First-principles data

## tetragonal InHBr<sub>2</sub> [I4/mcm, no. 140]
SG4 results
remark: doubtful: it relaxed to a cell whose proportions differ from the given one's by over 8%
Voigt–Reuss–Hill shear modulus: 6.42 GPa
Hill Young's modulus E<sub>H</sub>: 16.92 GPa
C<sub>11</sub>: 31.10 GPa
C<sub>12</sub>: 19.39 GPa
C<sub>13</sub>: 13.15 GPa

## orthorhombic Zr<sub>2</sub>MoCoIr<sub>2</sub>Si<sub>3</sub> [Amm2, no. 38]
MACE-MPA-0 (machine-learned potential) results
Voigt–Reuss–Hill shear modulus: 96.97 GPa
Hill Young's modulus E<sub>H</sub>: 252.4 GPa
Poisson's ratio (Voigt–Reuss–Hill average): 0.302
isotropic aggregate V<sub>P</sub>: 5.859 km s⁻¹
transverse acoustic velocity v<sub>T</sub> in polycrystalline form: 3.123 km s⁻¹
Debye temperature (elastic): 421.6 K

## trigonal Cd<sub>3</sub>Zn<sub>3</sub>S<sub>2</sub>Se<sub>4</sub> [P3m1, no. 156]
PET-MAD-S 1.6 (machine-learned potential) results
Voigt–Reuss–Hill shear modulus: 20.82 GPa
Hill Young's modulus E<sub>H</sub>: 55.76 GPa
C<sub>11</sub>: 85.04 GPa
C<sub>12</sub>: 44.29 GPa
C<sub>13</sub>: 38.50 GPa
C<sub>33</sub>: 107.8 GPa

## trigonal strontium manganese fluoride SrMn<sub>2</sub>F<sub>6</sub> [P-31m, no. 162]
PBEsol results
Voigt–Reuss–Hill shear modulus: 21.79 GPa
Hill Young's modulus E<sub>H</sub>: 58.92 GPa
C<sub>11</sub>: 101.2 GPa
C<sub>12</sub>: 61.16 GPa
C<sub>13</sub>: 55.58 GPa
C<sub>33</sub>: 69.44 GPa

## orthorhombic Mg<sub>3</sub>RuPd<sub>2</sub>InPb<sub>2</sub> [Amm2, no. 38]
PET-MAD-S 1.6 (machine-learned potential) results
Voigt–Reuss–Hill shear modulus: 27.94 GPa
Hill Young's modulus E<sub>H</sub>: 75.35 GPa
Poisson's ratio (Voigt–Reuss–Hill average): 0.349
isotropic aggregate V<sub>P</sub>: 3.705 km s⁻¹
transverse acoustic velocity v<sub>T</sub> in polycrystalline form: 1.786 km s⁻¹
Debye temperature (elastic): 222.8 K

## monoclinic Ga<sub>2</sub>Se<sub>3</sub>S<sub>2</sub> [Cm, no. 8]
PET-OMAD-S (machine-learned potential) results
Voigt–Reuss–Hill shear modulus: 28.05 GPa
Hill Young's modulus E<sub>H</sub>: 62.34 GPa
Poisson's ratio (Voigt–Reuss–Hill average): 0.111
isotropic aggregate V<sub>P</sub>: 3.716 km s⁻¹
transverse acoustic velocity v<sub>T</sub> in polycrystalline form: 2.458 km s⁻¹
Debye temperature (elastic): 283.6 K

## monoclinic C<sub>5</sub>H<sub>13</sub>Cl<sub>3</sub>N<sub>2</sub>Mn [P2<sub>1</sub>, no. 4]
SevenNet-0+D3(BJ) (machine-learned potential) results
Voigt–Reuss–Hill shear modulus: 3.99 GPa
Hill Young's modulus E<sub>H</sub>: 10.96 GPa
Poisson's ratio (Voigt–Reuss–Hill average): 0.375

## LaSmBiO2 [P4/mmm]
MACE-MPA-0 (machine-learned potential) results
Voigt–Reuss–Hill shear modulus: 17.56 GPa
Hill Young's modulus E<sub>H</sub>: 47.37 GPa
C<sub>11</sub>: 97.33 GPa
C<sub>12</sub>: 55.64 GPa
C<sub>13</sub>: 24.73 GPa
C<sub>33</sub>: 78.20 GPa

## fcc Ti
GFN1-xTB (tight binding) results
Voigt–Reuss–Hill shear modulus: 61.59 GPa
Hill Young's modulus E<sub>H</sub>: 162.9 GPa
C<sub>11</sub>: 222.6 GPa
C<sub>12</sub>: 118.5 GPa
C<sub>44</sub>: 68.90 GPa
Poisson's ratio (Voigt–Reuss–Hill average): 0.323
expt.: Ti (P63/mmc): Young's modulus 103 GPa (in compression), Poisson's ratio 0.34 (>99% purity); Ti (α (hcp), P63/mmc): shear modulus 44 GPa (293 K)

## tetragonal K<sub>2</sub>HgGeSe<sub>4</sub> [I-42m, no. 121]
MACE-MPA-0+D3(BJ) (machine-learned potential) results
Voigt–Reuss–Hill shear modulus: 10.18 GPa
Hill Young's modulus E<sub>H</sub>: 26.99 GPa
C<sub>11</sub>: 39.46 GPa
C<sub>12</sub>: 18.33 GPa
C<sub>13</sub>: 11.39 GPa
C<sub>33</sub>: 75.05 GPa

## monoclinic platinum palladium germanide PtPd<sub>3</sub>Ge<sub>4</sub> [Pm, no. 6]
PET-MAD-S 1.6 (machine-learned potential) results
Voigt–Reuss–Hill shear modulus: 50.68 GPa
Hill Young's modulus E<sub>H</sub>: 133.7 GPa
Poisson's ratio (Voigt–Reuss–Hill average): 0.319
isotropic aggregate V<sub>P</sub>: 4.308 km s⁻¹
transverse acoustic velocity v<sub>T</sub> in polycrystalline form: 2.221 km s⁻¹
Debye temperature (elastic): 292.3 K

## rhombohedral KB<sub>2</sub>BiO<sub>6</sub> [R-3, no. 148]
r²SCAN results
Voigt–Reuss–Hill shear modulus: 31.12 GPa
Hill Young's modulus E<sub>H</sub>: 78.89 GPa
C<sub>11</sub>: 150.2 GPa
C<sub>12</sub>: 37.07 GPa
C<sub>13</sub>: 34.86 GPa

## orthorhombic strontium manganese iron oxide Sr<sub>3</sub>MnFeO<sub>7</sub> [Cmcm, no. 63]
SevenNet-l3i5 (machine-learned potential) results
remark: not the ground state
Voigt–Reuss–Hill shear modulus: 51.97 GPa
Hill Young's modulus E<sub>H</sub>: 135.6 GPa
ω<sub>max</sub>(Γ) of the simulation cell: 542.0 cm⁻¹
ΔE relative to the I4mm configuration: -17.39 meV atom⁻¹
Poisson's ratio (Voigt–Reuss–Hill average): 0.305
isotropic aggregate V<sub>P</sub>: 5.981 km s⁻¹

## orthorhombic intermetallic VCo<sub>5</sub>Ga<sub>6</sub> [Immm, no. 71]
PET-OMat-S (machine-learned potential) results
Voigt–Reuss–Hill shear modulus: 52.37 GPa
Hill Young's modulus E<sub>H</sub>: 141.5 GPa
Poisson's ratio (Voigt–Reuss–Hill average): 0.351
isotropic aggregate V<sub>P</sub>: 5.180 km s⁻¹
transverse acoustic velocity v<sub>T</sub> in polycrystalline form: 2.482 km s⁻¹
Debye temperature (elastic): 358.7 K

## orthorhombic sodium silver oxide NaAgO<sub>2</sub> [Cmcm, no. 63]
SevenNet-l3i5 (machine-learned potential) results
Voigt–Reuss–Hill shear modulus: 12.47 GPa
Hill Young's modulus E<sub>H</sub>: 33.65 GPa
Poisson's ratio (Voigt–Reuss–Hill average): 0.349
isotropic aggregate V<sub>P</sub>: 3.558 km s⁻¹
transverse acoustic velocity v<sub>T</sub> in polycrystalline form: 1.712 km s⁻¹
Debye temperature (elastic): 227.9 K

## zinc-blende BeSe
r²SCAN results
Voigt–Reuss–Hill shear modulus: 56.35 GPa
Hill Young's modulus E<sub>H</sub>: 137.0 GPa
C<sub>11</sub>: 134.4 GPa
C<sub>12</sub>: 53.01 GPa
C<sub>44</sub>: 70.06 GPa